DFT results

| Crystal | Symmetry | Case | Functional | Result |
|---|---|---|---|---|
| HfVSe3Te | Pm | - | rVV10 | volume 24.7 Å³/atom |
| Rh2MnMg | R-3m | - | HSE06 hybrid DFT | volume 14.5 Å³/atom |
| RuK4O4 | C2/m | - | r2SCAN meta-GGA | mean distance from the K site to its first shell of neighbours 2.742 Å |
| cubic double perovskite NbAlSr2O6 | - | - | HSE06 hybrid DFT | calculated band gap 4.61 eV |
| CrW2Te4Se2 | P3m1 | antiferromagnetic order between adjacent (0001) planes | HSE06 hybrid DFT | largest spin moment on one atom 3.155 μB |
| SrPbNBr | R3m | - | r2SCAN+rVV10 | calculated smallest direct gap 1.974 eV |
| Cd4CuAg | C2/m | - | r2SCAN meta-GGA | density 9.318 g/cm³; mean distance to the nearest neighbour 2.766 Å; lattice constant a 10.57 Å; lattice constant b 3.247 Å; lattice constant c 6.818 Å; β of the conventional cell 109.0 ° |
| Cu3AgCo3 | Imm2 | - | v2-sregTM | calculated band gap 0.00 eV |
| Zn2WZr5 | I4/mmm | -1% isotropic strain within the (110) plane | r2SCAN meta-GGA | volume 19.5 Å³/atom |
| In2Sr3O5Te | P4/mmm | - | SevenNet-l3i5 (machine-learned potential) | bulk modulus 74 GPa |
| Ba6IrO | P-31m | - | DFT-LDA | volume 39.6 Å³/atom |
| IrSr2 | C2/m | - | DFT-LDA | formation energy -0.15 eV/atom |
| Sn2InCu4Sb | Pmm2 | - | r2SCAN+rVV10 | formation energy 0.06 eV/atom |
| ZnSnSSe | P6_3mc | - | HSE06 hybrid DFT | calculated band gap 1.51 eV |
| Ni2CoSn | F-43m | - | SevenNet-0 (machine-learned potential) | lowest optical phonon at the zone centre (negative if imaginary) 128.9 cm⁻¹ |
| Cu2SiS2Te | Imm2 | - | HSE06 hybrid DFT | volume 20.6 Å³/atom |